LDA on r²SCAN+rVV10 geometries predicts that a freestanding (110)-oriented tetragonal Hf0.5Zr0.5O2 (P42/nmc) thin film with a thickness of 2 cation layers (hafnium and zirconium occupying alternate planes, nothing adsorbed, symmetry not allowed to lower, indexed using cell edges of 3.6, 3.6 and 5.2 Å) (remark: not checked against measurements; keeps its phase only while its symmetry is held) has a surface energy (mean of both faces) of 3.20 J/m², an energy relative to the bulk monoclinic (P21/c) phase of 2707.4 meV per cation and a magnitude of the difference between its faces' vacuum levels of 0.00 eV. PBE0-D3(BJ) gives gaseous Ru(C6H6)(tmm) (tmm: trimethylenemethane) a shortest Ru-C distance (centre to ligand) of 2.029 Å, a longest Ru-C distance (centre to ligand) of 2.222 Å, an intrinsic atomic orbital charge on the central Ru of 0.64 e and a Bader charge on the central Ru of 0.66 e. DFT-LDA predicts that wurtzite-structure GaN containing 8.33 at.% lithium and 8.33 at.% phosphorus relative to total cations (fully relaxed Ga40Li4P4N48 supercell, one special quasi-random structure) (remark: not checked against measurements) has a lattice constant a of 3.134 Å and a lattice constant c of 5.116 Å. r²SCAN+rVV10 predicts that a shorted thin-film capacitor of wurtzite-structured AlN(0001) with Ti-terminated TiN(111) as top and bottom electrodes (t_FE = 10 cation layers, B1-TiN strained to the FE lattice, abrupt monodomain model, layer 1 at the interface P points away from) (remark: not checked against measurements) has an out-of-plane polar cation-anion offset in cation plane 7 of 0.59 Å, an out-of-plane polar cation-anion offset in cation plane 8 of 0.59 Å, an out-of-plane polar cation-anion offset in cation plane 9 of 0.59 Å and an out-of-plane polar cation-anion offset in cation plane 10 of 0.63 Å.